Calculated properties

Formula & Case & Functional & Remark & N 1s BE (vs. E$_{F}$, calibrated to one measured line) [eV] & N 1s core-level shift relative to the mean binding energy inside the electrode [eV] & Nitrogen 1s binding energy shift excluding final-state screening, measured from the average line inside the electrode [eV] & Final-state term of ΔE$_{B}$(N 1s) relative to the mean E$_{B}$ in the electrode interior [eV] \\
\hline
TaN(001)/amorphous Al$_{2}$O$_{3}$/TaN(001) & N atom (bonded to 6 Ta at 2.20 to 2.27 Å; 4.4 Å into the electrode from the electrode's outer plane) in a stack & PBEsol ΔSCF on r2SCAN geometries & atoms' shifts narrowly missed their lab check; one small model of the interface; the stack has a lower, rebuilt form & 398.27 & 0.01 & 0.01 & 0.00 \\